Computed values

Sn incorporated on the vanadium sublattice (site 2 of 2) in a sheet of MoV₂O₈ (1 in 6) was studied in DFT-PBE, where its total magnetization of the cell equals 1 μB and its highest spin magnetic moment among all atomic sites equals 0.805 μB.

A neutral N vacancy in 2H-AlN (36-atom cell) was studied in DFT-PBE, where its total magnetization of the cell equals 1 μB and its highest spin magnetic moment among all atomic sites equals 0.268 μB.

Within DFT (LDA), a neutral Mg vacancy (site 3 of 4) in Mg4GeSiO8 [Ima2] (28-atom cell) is found to have a total magnetization of the cell of 2 μB and a highest spin magnetic moment among all atomic sites of 0.306 μB.

A neutral Li-on-Y antisite in monoclinic LiYO2 [P21/c] (32-atom cell) was studied in DFT-PBE, where its total magnetization of the cell equals 1.999 μB and its highest spin magnetic moment among all atomic sites equals 0.293 μB.

Within DFT-r2SCAN, a neutral Cd vacancy in trigonal ZnCdO₂ [No. 156] (36-atom cell) is found to have a total magnetization of the cell of 2 μB and a highest spin magnetic moment among all atomic sites of 0.328 μB.

B incorporated on the Si sublattice in hexagonal SiO₂ [No. 182] (1 in 12) was studied in r2SCAN+rVV10, where its total magnetization of the cell equals 1 μB and its highest spin magnetic moment among all atomic sites equals 0.173 μB.

Fe substituting for Ru in Ru2Cl3Br3 [Amm2] (1 in 8) was studied in rVV10, where its total magnetization of the cell equals 2.766 μB and its highest spin magnetic moment among all atomic sites equals 3.503 μB.

Within AM05, Nb incorporated on the Mo sublattice in a sheet of MoWO₄ (1 in 6) (remark: doubtful) is found to have a total magnetization of the cell of 0.010 μB and a highest spin magnetic moment among all atomic sites of 0.001 μB.

A neutral Cl vacancy (next to 3 K and 3 Na) in trigonal NaK₂Cl₃ [No. 164] (under -1.2% of biaxial strain in the (0001) plane ({111} on the underlying cubic axes), 24-atom cell) was studied in PBE+D3(BJ), where its total magnetization of the cell equals 0.933 μB and its highest spin magnetic moment among all atomic sites equals 0.011 μB.

Within DFT-r2SCAN, a neutral Se vacancy (next to 3 Cr) in hexagonal CrWSe₄ [No. 187] (24-atom cell) (remark: doubtful: the moment doesn't fit the electron count, so bands are partly filled on this k-mesh) is found to have a total magnetization of the cell of 8.489 μB and a highest spin magnetic moment among all atomic sites of 2.820 μB.

Within DFT-PBEsol, a neutral Ge vacancy (4-fold site) in orthorhombic Ge₂SiN₄ [No. 74] (28-atom cell) (remark: doubtful) is found to have a total magnetization of the cell of 0.123 μB and a highest spin magnetic moment among all atomic sites of 0.010 μB.

Within DFT (LDA), Si substituting for N in nitratine (NaNO3) [R-3c] (25% Si) is found to have a total magnetization of the cell of 1 μB and a highest spin magnetic moment among all atomic sites of 0.174 μB.

Within WC, Sb incorporated on the Mg sublattice (site 2 of 3) in trigonal Cd₃Mg₃SeTe₅ [No. 156] (1 in 9) (remark: doubtful: the moment doesn't fit the electron count, so bands are partly filled on this k-mesh) is found to have a total magnetization of the cell of 0.778 μB and a highest spin magnetic moment among all atomic sites of 0.205 μB.

In incorporated on the Sn sublattice in tetragonal SnGeO₄ [No. 119] (1 in 5) was studied in revTPSS, where its total magnetization of the cell equals 1 μB and its highest spin magnetic moment among all atomic sites equals 0.141 μB.

A neutral Sb vacancy (site 1 of 2) in rhombohedral In₂PSb [No. 160] (32-atom cell) was studied in PBEsol+D3 (remark: doubtful), where its total magnetization of the cell equals 0.096 μB and its highest spin magnetic moment among all atomic sites equals 0.016 μB.

Neutral H at an interstitial site in rhombohedral AlF₃ (32-atom cell) was studied in DFT (LDA), where its total magnetization of the cell equals 1 μB and its highest spin magnetic moment among all atomic sites equals 0.251 μB.

Within DFT-HSE06, Sb incorporated on the Se sublattice (next to 3 Al) in trigonal AlInSeTe [No. 156] (12.5% Sb) (remark: doubtful) is found to have a total magnetization of the cell of 0.500 μB and a highest spin magnetic moment among all atomic sites of 0.094 μB.

Neutral F at an interstitial site in monoclinic MnTi₂Ca₂O₈ [No. 12] (26-atom cell) was studied in DFT-PBE, where its total magnetization of the cell equals 5 μB and its highest spin magnetic moment among all atomic sites equals 2.590 μB.

N incorporated on the O sublattice (next to 1 Mg and 3 Zn) in trigonal ZnMgO₂ [No. 156] (under +2.4% of biaxial strain in the (0001) plane, 16.7% N) was studied in DFT-PBE, where its total magnetization of the cell equals 1 μB and its highest spin magnetic moment among all atomic sites equals 0.427 μB.

Within DFT-HSE06, C incorporated on the N sublattice (next to 6 Al) in cubic GaAl₃N₄ [No. 221] (1 in 16) (remark: doubtful) is found to have a total magnetization of the cell of 1 μB.

A neutral Cl vacancy (5-fold site) in MgLi₆Cl₈ Suzuki phase (30-atom cell) was studied in PW91, where its total magnetization of the cell equals 1 μB and its highest spin magnetic moment among all atomic sites equals 0.342 μB.

A neutral In vacancy (site 2 of 2) in monoclinic Al₃GaIn₂N₆ [No. 8] (36-atom cell) was studied in DFT-PBEsol, where its total magnetization of the cell equals 3.001 μB and its highest spin magnetic moment among all atomic sites equals 0.451 μB.

The neutral P self-interstitial in cubic In₄N₃P [No. 215] (32-atom cell) was studied in vdW-DF-cx (remark: doubtful), where its total magnetization of the cell equals 0.002 μB and its highest spin magnetic moment among all atomic sites equals 0.000 μB.

Bi substituting for Si (site 1 of 2) in Ge3Si3N8 [C2] (1 in 6) was studied in PBE0 (remark: doubtful), where its total magnetization of the cell equals 0.500 μB and its highest spin magnetic moment among all atomic sites equals 0.085 μB.

Within DFT-HSE06, a neutral W vacancy in trigonal MoWSe₃Te [No. 156] (24-atom cell) (remark: doubtful: the moment doesn't fit the electron count, so bands are partly filled on this k-mesh) is found to have a total magnetization of the cell of 1.5 μB and a highest spin magnetic moment among all atomic sites of 0.138 μB.

A neutral Si vacancy (next to 4 Si) in cubic Sn₃Si₅ [No. 215] (32-atom cell) was studied in DFT-PBEsol (remark: doubtful: the moment doesn't fit the electron count, so bands are partly filled on this k-mesh), where its total magnetization of the cell equals 0.578 μB and its highest spin magnetic moment among all atomic sites equals 0.017 μB.

Cl incorporated on the Se sublattice (next to 1 Sn and 2 Ti) in monoclinic Sn₂TiS₄Se₂ [No. 8] (25% Cl) was studied in PBE+D3(BJ) (remark: doubtful), where its total magnetization of the cell equals 0.096 μB and its highest spin magnetic moment among all atomic sites equals 0.027 μB.

Sc incorporated on the Ti sublattice in orthorhombic TiHfO₄ [No. 31] (1 in 4) was studied in DFT-PBEsol, where its total magnetization of the cell equals 1 μB and its highest spin magnetic moment among all atomic sites equals 0.125 μB.

Nb incorporated on the Zr sublattice in monoclinic ZrO₂ [No. 14] (25% Nb) was studied in DFT-r2SCAN, where its total magnetization of the cell equals 1 μB and its highest spin magnetic moment among all atomic sites equals 0.715 μB.

Within DFT-PBEsol, Mo incorporated on the Ta sublattice (site 1 of 2) in rhombohedral Ta₂AgLiO₆ [No. 146] (1 in 8) (remark: doubtful) is found to have a total magnetization of the cell of 0.333 μB and a highest spin magnetic moment among all atomic sites of 0.225 μB.

Within DFT-HSE06, a neutral Ba vacancy in Ba2SrTi3O9 [Pmm2] (30-atom cell) (remark: doubtful) is found to have a total magnetization of the cell of 2 μB.

Sb incorporated on the S sublattice (next to 3 In) in 3R-In₂ZnS₄ (6.25% Sb) was studied in DFT (LDA) (remark: doubtful: the moment doesn't fit the electron count, so bands are partly filled on this k-mesh), where its total magnetization of the cell equals 0.554 μB and its highest spin magnetic moment among all atomic sites equals 0.161 μB.